First-principles data

We ran r²SCAN on CaSiP2 (C2/c, no. 15) and found that its energy separation ΔE to the next valence band is 0.00 eV.